Computed values

PBE run on ScGaN2 (C2/m), +2% biaxial strain in the (001) plane finished: E(ε) − E(0) = 8.319 meV/atom, average of the two in-plane principal stresses (tension taken as positive) = 6.241 GPa